{"formula": "β-Ga2O3", "sg": "C2/m", "case": "In on Ga's site next to interstitial Ga, charge +1, on the Ga site with 6 O at 1.94 to 2.07 Å", "xc": "r2SCAN meta-GGA", "remark": "such values missed their lab check", "initial-state O 1s binding-energy shift from the perfect crystal (one atom 1.9 Å from the defect's centre, the lower in value of 2 sorts there) [eV]": 0.25, "initial-state O 1s binding-energy shift from the perfect crystal (one atom 1.9 Å from the defect's centre, the higher in value of 2 sorts there) [eV]": 0.36, "initial-state O 1s binding-energy shift from the perfect crystal (one atom 2.4 Å from the defect's centre) [eV]": 0.38, "initial-state O 1s binding-energy shift from the perfect crystal (one atom 2.5 Å from the defect's centre) [eV]": 0.07, "initial-state O 1s binding-energy shift from the perfect crystal (mean over 2 atoms 2.9 Å from the defect's centre) [eV]": 0.43, "initial-state O 1s binding-energy shift from the perfect crystal (mean over 2 atoms 3.1 Å from the defect's centre) [eV]": 0.26}
{"formula": "α-quartz SiO2", "sg": "P3_221", "case": "O_i–Sn_Si complex, in the q = 0 charge state", "xc": "r2SCAN meta-GGA", "remark": "such values missed their lab check", "initial-state O 1s binding-energy shift from the perfect crystal (one atom 1.0 Å from the defect's centre) [eV]": 1.49, "initial-state O 1s binding-energy shift from the perfect crystal (one atom 1.7 Å from the defect's centre) [eV]": 1.69, "initial-state O 1s binding-energy shift from the perfect crystal (one atom 2.3 Å from the defect's centre) [eV]": -0.09, "initial-state O 1s binding-energy shift from the perfect crystal (one atom 2.4 Å from the defect's centre) [eV]": 0.11, "initial-state O 1s binding-energy shift from the perfect crystal (one atom 2.5 Å from the defect's centre) [eV]": 0.15, "initial-state Si 2p binding-energy shift from the perfect crystal (one atom 2.8 Å from the defect's centre) [eV]": 0.12}
{"formula": "bixbyite In2O3", "sg": "Ia-3", "case": "Cd_In center, charge state -1, at the In site coordinated by 6 O at 2.13–2.23 Å", "xc": "r2SCAN meta-GGA", "remark": "such values missed their lab check", "initial-state O 1s binding-energy shift from the perfect crystal (mean over 2 atoms 2.2 Å from the defect's centre) [eV]": -0.63, "initial-state O 1s binding-energy shift from the perfect crystal (mean over 4 atoms 2.3 Å from the defect's centre) [eV]": -0.64}
{"formula": "ZnO", "case": "H_i–N_O complex, in the q = 0 charge state", "xc": "r2SCAN meta-GGA", "remark": "such values missed their lab check", "initial-state O 1s binding-energy shift from the perfect crystal (mean over 2 atoms 2.7 Å from the defect's centre) [eV]": -0.05, "initial-state O 1s binding-energy shift from the perfect crystal (mean over 2 atoms 2.9 Å from the defect's centre) [eV]": -0.07, "initial-state O 1s binding-energy shift from the perfect crystal (mean over 2 atoms 3.3 Å from the defect's centre) [eV]": -0.01, "initial-state O 1s binding-energy shift from the perfect crystal (one atom 3.7 Å from the defect's centre) [eV]": 0.03, "initial-state O 1s binding-energy shift from the perfect crystal (one atom 3.8 Å from the defect's centre) [eV]": 0.05}
{"formula": "α-Al2O3", "sg": "R-3c", "case": "N_O–F_O complex, in the q = 0 charge state", "xc": "r2SCAN meta-GGA", "remark": "such values missed their lab check", "initial-state O 1s binding-energy shift from the perfect crystal (one atom 2.2 Å from the defect's centre) [eV]": -0.15, "initial-state O 1s binding-energy shift from the perfect crystal (one atom 2.4 Å from the defect's centre, the lower in value of 2 sorts there) [eV]": -0.17, "initial-state O 1s binding-energy shift from the perfect crystal (one atom 2.4 Å from the defect's centre, the higher in value of 2 sorts there) [eV]": 0.08, "initial-state O 1s binding-energy shift from the perfect crystal (one atom 2.9 Å from the defect's centre) [eV]": 0.18, "initial-state O 1s binding-energy shift from the perfect crystal (one atom 3.2 Å from the defect's centre) [eV]": -0.13, "initial-state O 1s binding-energy shift from the perfect crystal (one atom 3.4 Å from the defect's centre) [eV]": 0.10}
{"formula": "HfZrO4", "sg": "Pc", "case": "N_O center, +3 charge state, polar o-phase, Hf and Zr ordered on alternate (001) planes, O site with O–Zr = 2.04–2.16 Å (×2) and O–Hf = 2.13 Å (×1)", "xc": "r2SCAN meta-GGA", "remark": "such values missed their lab check", "initial-state O 1s binding-energy shift from the perfect crystal (one atom 3.1 Å from the defect's centre) [eV]": 0.46, "initial-state O 1s binding-energy shift from the perfect crystal (one atom 3.2 Å from the defect's centre, the lower in value of 2 sorts there) [eV]": 0.46, "initial-state O 1s binding-energy shift from the perfect crystal (one atom 3.2 Å from the defect's centre, the higher in value of 2 sorts there) [eV]": 0.65, "initial-state O 1s binding-energy shift from the perfect crystal (one atom 3.7 Å from the defect's centre) [eV]": 0.44, "initial-state O 1s binding-energy shift from the perfect crystal (one atom 3.8 Å from the defect's centre) [eV]": 0.65, "initial-state O 1s binding-energy shift from the perfect crystal (one atom 4.1 Å from the defect's centre) [eV]": 0.67}
{"formula": "baddeleyite (ZrO2)", "case": "O_i–H_i complex, in the q = -1 charge state", "xc": "r2SCAN meta-GGA", "remark": "such values missed their lab check", "initial-state O 1s binding-energy shift from the perfect crystal (one atom 2.8 Å from the defect's centre, the lower in value of 2 sorts there) [eV]": -0.38, "initial-state O 1s binding-energy shift from the perfect crystal (one atom 2.8 Å from the defect's centre, the higher in value of 2 sorts there) [eV]": -0.14, "initial-state O 1s binding-energy shift from the perfect crystal (one atom 2.9 Å from the defect's centre) [eV]": -0.13, "initial-state O 1s binding-energy shift from the perfect crystal (one atom 4.3 Å from the defect's centre) [eV]": -0.27}
{"formula": "InGaZnO4", "sg": "P2/m", "case": "Al on Ga's site next to interstitial O, Ga and Zn ordered in rows, charge -2", "xc": "r2SCAN meta-GGA", "remark": "such values missed their lab check", "initial-state O 1s binding-energy shift from the perfect crystal (one atom 3.2 Å from the defect's centre, the 2nd highest in value of 3 sorts there) [eV]": -0.98, "initial-state O 1s binding-energy shift from the perfect crystal (one atom 3.2 Å from the defect's centre, the highest in value of 3 sorts there) [eV]": -0.70, "initial-state O 1s binding-energy shift from the perfect crystal (one atom 3.7 Å from the defect's centre, the lower in value of 2 sorts there) [eV]": -1.35, "initial-state O 1s binding-energy shift from the perfect crystal (one atom 3.7 Å from the defect's centre, the higher in value of 2 sorts there) [eV]": -0.95, "initial-state O 1s binding-energy shift from the perfect crystal (one atom 5.2 Å from the defect's centre) [eV]": -0.98}
{"formula": "rhombohedral LaAlO3", "sg": "R-3c", "case": "V_O center, in the q = +2 charge state", "xc": "r2SCAN meta-GGA", "remark": "such values missed their lab check", "initial-state O 1s binding-energy shift from the perfect crystal (mean over 4 atoms 2.5 Å from the defect's centre) [eV]": 0.52, "initial-state O 1s binding-energy shift from the perfect crystal (mean over 4 atoms 2.6 Å from the defect's centre) [eV]": 0.46, "initial-state O 1s binding-energy shift from the perfect crystal (mean over 2 atoms 3.6 Å from the defect's centre) [eV]": 0.14, "initial-state O 1s binding-energy shift from the perfect crystal (mean over 2 atoms 3.8 Å from the defect's centre) [eV]": 0.53}
{"formula": "Cu2O", "sg": "Pn-3m", "case": "Zn on Cu's site, charge +1", "xc": "r2SCAN meta-GGA", "remark": "such values missed their lab check", "initial-state O 1s binding-energy shift from the perfect crystal (mean over 2 atoms 1.9 Å from the defect's centre) [eV]": 0.86, "initial-state O 1s binding-energy shift from the perfect crystal (one atom 3.5 Å from the defect's centre) [eV]": 0.59}
{"formula": "baddeleyite-type HfO2", "case": "Sr_Hf center, in the q = -2 charge state", "xc": "r2SCAN meta-GGA", "remark": "such values missed their lab check", "initial-state O 1s binding-energy shift from the perfect crystal (one atom 2.3 Å from the defect's centre, the 3rd highest in value of 3 sorts there) [eV]": -1.09, "initial-state O 1s binding-energy shift from the perfect crystal (one atom 2.3 Å from the defect's centre, the 2nd highest in value of 3 sorts there) [eV]": -0.96, "initial-state O 1s binding-energy shift from the perfect crystal (one atom 2.3 Å from the defect's centre, the highest in value of 3 sorts there) [eV]": -0.80, "initial-state O 1s binding-energy shift from the perfect crystal (mean over 2 atoms 2.4 Å from the defect's centre, the lower in value of 2 sorts there) [eV]": -0.86, "initial-state O 1s binding-energy shift from the perfect crystal (one atom 2.4 Å from the defect's centre, the higher in value of 2 sorts there) [eV]": -0.68, "initial-state O 1s binding-energy shift from the perfect crystal (one atom 2.5 Å from the defect's centre) [eV]": -0.82}
{"formula": "wurtzite BeO", "case": "H_i center, in the q = -1 charge state", "xc": "r2SCAN meta-GGA", "remark": "such values missed their lab check", "initial-state O 1s binding-energy shift from the perfect crystal (mean over 3 atoms 2.0 Å from the defect's centre, the lower in value of 2 sorts there) [eV]": -1.08, "initial-state O 1s binding-energy shift from the perfect crystal (mean over 3 atoms 2.0 Å from the defect's centre, the higher in value of 2 sorts there) [eV]": -0.82, "initial-state O 1s binding-energy shift from the perfect crystal (mean over 3 atoms 3.3 Å from the defect's centre) [eV]": -0.89}
{"formula": "anatase TiO2", "case": "H_i–V_O complex, in the q = +1 charge state", "xc": "r2SCAN meta-GGA", "remark": "such values missed their lab check; the H fills the vacancy", "initial-state O 1s binding-energy shift from the perfect crystal (mean over 2 atoms 2.4 Å from the defect's centre) [eV]": 0.28, "initial-state O 1s binding-energy shift from the perfect crystal (mean over 4 atoms 2.7 Å from the defect's centre) [eV]": 0.11, "initial-state O 1s binding-energy shift from the perfect crystal (mean over 2 atoms 3.0 Å from the defect's centre) [eV]": 0.07, "initial-state O 1s binding-energy shift from the perfect crystal (mean over 2 atoms 3.1 Å from the defect's centre) [eV]": 0.08, "initial-state O 1s binding-energy shift from the perfect crystal (mean over 2 atoms 3.7 Å from the defect's centre) [eV]": 0.06, "initial-state O 1s binding-energy shift from the perfect crystal (mean over 2 atoms 3.8 Å from the defect's centre) [eV]": 0.30}
{"formula": "rutile GeO2", "sg": "P42/mnm", "case": "Hf on Ge's site, charge 0", "xc": "r2SCAN meta-GGA", "remark": "such values missed their lab check", "initial-state O 1s binding-energy shift from the perfect crystal (mean over 4 atoms 2.0 Å from the defect's centre, the lower in value of 2 sorts there) [eV]": -0.36, "initial-state O 1s binding-energy shift from the perfect crystal (mean over 2 atoms 2.0 Å from the defect's centre, the higher in value of 2 sorts there) [eV]": -0.16, "initial-state Ge 2p binding-energy shift from the perfect crystal (mean over 2 atoms 2.9 Å from the defect's centre) [eV]": -0.07, "initial-state O 1s binding-energy shift from the perfect crystal (mean over 4 atoms 3.3 Å from the defect's centre) [eV]": 0.07, "initial-state O 1s binding-energy shift from the perfect crystal (mean over 3 atoms 3.5 Å from the defect's centre) [eV]": -0.07, "initial-state O 1s binding-energy shift from the perfect crystal (mean over 2 atoms 5.2 Å from the defect's centre) [eV]": 0.10}
{"formula": "tetragonal rutile SnO2", "case": "V_Sn–F_O complex, in the q = -3 charge state", "xc": "r2SCAN meta-GGA", "remark": "such values missed their lab check", "initial-state O 1s binding-energy shift from the perfect crystal (one atom 2.2 Å from the defect's centre) [eV]": -2.36, "initial-state O 1s binding-energy shift from the perfect crystal (mean over 2 atoms 2.4 Å from the defect's centre) [eV]": -2.35, "initial-state O 1s binding-energy shift from the perfect crystal (one atom 2.7 Å from the defect's centre) [eV]": -2.68, "initial-state O 1s binding-energy shift from the perfect crystal (mean over 2 atoms 3.1 Å from the defect's centre) [eV]": -0.81, "initial-state O 1s binding-energy shift from the perfect crystal (mean over 2 atoms 3.2 Å from the defect's centre) [eV]": -0.89, "initial-state O 1s binding-energy shift from the perfect crystal (one atom 3.3 Å from the defect's centre) [eV]": -2.70}